DFT results

## Mg2LuAg in F-43m
optB86b-vdW results
remark: without LO-TO splitting
highest-frequency Γ mode without LO–TO splitting: 252 cm^-1

## 3R-NbSe2 in R3m, -0.5% uniaxial strain along [11-20]
r2SCAN+D3(BJ) results
remark: without LO-TO splitting
highest-frequency Γ mode without LO–TO splitting: 285 cm^-1

## MnFeIr2 in I-4m2
DFT (r2SCAN) results
remark: without LO-TO splitting
highest-frequency Γ mode without LO–TO splitting: 281 cm^-1

## In2GaAlP4 in P-4m2
BEEF-vdW results
remark: without LO-TO splitting
highest-frequency Γ mode without LO–TO splitting: 417 cm^-1

## MgAg3 in Pmmm
DFT-PBEsol results
remark: without LO-TO splitting
highest-frequency Γ mode without LO–TO splitting: 237 cm^-1

## SnZr3O in Pm-3m
PBEsol+U results
remark: without LO-TO splitting
highest-frequency Γ mode without LO–TO splitting: 472 cm^-1

## Sn2Ge3S2Te3 in Cm, -0.5% uniaxial strain along [100]
PET-MAD-S 1.6 (machine-learned potential) results
remark: without LO-TO splitting
highest-frequency Γ mode without LO–TO splitting: 258 cm^-1

## BeRb2Cs2AsP in R3m, +0.75% biaxial strain in the (0001) plane
r2SCAN+D3(BJ)-ATM results
remark: without LO-TO splitting
highest-frequency Γ mode without LO–TO splitting: 836 cm^-1

## TaCu2Al in P4/mmm, on the lattice of TaRh2Al
PET-OMat-S (machine-learned potential) results
remark: without LO-TO splitting
highest-frequency Γ mode without LO–TO splitting: 249 cm^-1

## Pd2CaAsP3 in Imm2, +2.4% biaxial strain in the (001) plane
DFT (r2SCAN) results
remark: without LO-TO splitting
highest-frequency Γ mode without LO–TO splitting: 478 cm^-1

## Mo2W2Se7S in Cm, -1% uniaxial strain along [001]
PET-MAD-S 1.6+D3(BJ) (machine-learned potential) results
remark: without LO-TO splitting
highest-frequency Γ mode without LO–TO splitting: 400 cm^-1

## SrCuGe3 in I4mm
DFT (r2SCAN) results
remark: without LO-TO splitting
highest-frequency Γ mode without LO–TO splitting: 218 cm^-1

## GaCo3Mg2 in R-3m, +1% biaxial strain in the (0001) plane
SevenNet-l3i5 (machine-learned potential) results
remark: without LO-TO splitting
highest-frequency Γ mode without LO–TO splitting: 312 cm^-1

## In2B2NSb3 in P3m1
hybrid DFT (HSE06) results
remark: without LO-TO splitting
highest-frequency Γ mode without LO–TO splitting: 617 cm^-1

## SrBa2SO6 in Fm-3m, at 3 GPa
DFT (r2SCAN) results
remark: without LO-TO splitting
highest-frequency Γ mode without LO–TO splitting: 766 cm^-1

## CdHg3Te4 in R3m, at 0.5 GPa
PET-MAD-S 1.6 (machine-learned potential) results
remark: without LO-TO splitting
highest-frequency Γ mode without LO–TO splitting: 149 cm^-1

## GaAl3 in Pm-3m
PET-OMAD-S (machine-learned potential) results
remark: without LO-TO splitting
highest-frequency Γ mode without LO–TO splitting: 280 cm^-1

## GaIn3Se2S2 in Cm, at 3 GPa
r2SCAN+D3(BJ) results
remark: without LO-TO splitting
highest-frequency Γ mode without LO–TO splitting: 304 cm^-1

## Zn3BeTe4 in I-42m, +1% biaxial strain in the (001) plane
DFT (r2SCAN) results
remark: without LO-TO splitting
highest-frequency Γ mode without LO–TO splitting: 420 cm^-1

## Cu2B2S3Se in C2, -1% biaxial strain in the (001) plane
DFT (r2SCAN) results
remark: without LO-TO splitting
highest-frequency Γ mode without LO–TO splitting: 657 cm^-1

## Mn3Nb2V in P4/mmm, on the lattice of TaNb2Mn3
PET-OMat-S (machine-learned potential) results
remark: without LO-TO splitting
highest-frequency Γ mode without LO–TO splitting: 302 cm^-1

## CoGe2 in Cmce, +3% biaxial strain in the (100) plane, other dimensions held
PET-MAD-S 1.6 (machine-learned potential) results
remark: without LO-TO splitting
highest-frequency Γ mode without LO–TO splitting: 245 cm^-1

## AgAlS2 in P3m1, +0.5% biaxial strain in the (10-10) plane
PET-OMAD-S (machine-learned potential) results
remark: without LO-TO splitting
highest-frequency Γ mode without LO–TO splitting: 440 cm^-1

## LaSeO in I4/mmm
PET-OMAD-S+D3(BJ) (machine-learned potential) results
remark: without LO-TO splitting
highest-frequency Γ mode without LO–TO splitting: 408 cm^-1